| crystal | symmetry | system | functional | computed electronic band gap [eV] |
|---|---|---|---|---|
| antifluorite disodium selenide | - | - | WC | 2.06 |
| monoclinic ordered W0.5Mo0.5O3 | Pm | under biaxial strain of -2% in the (001) plane | PBE0@PBE | 3.27 |